Calculated properties

Compound & System & Method & Remark & Isotropic ¹⁴N hyperfine coupling a [MHz] & Axial ¹⁴N hyperfine coupling b (A∥ = a + 2b) [MHz] \\
\hline
cubic boron nitride & pair made of Mg incorporated on the B sublattice and a B monovacancy (Mg_{B}–V_{B}), charge -1, spin 1/2, about C1 symmetry, nucleus: N with 4 B at 1.56 to 1.58 Å, 2.43 Å from the atom with the most spin & r2SCAN on HSE06 geometries & the ground state is unsure; in a test radical the isotropic part was over 25% off the all-electron value & 7.91 & 2.73 \\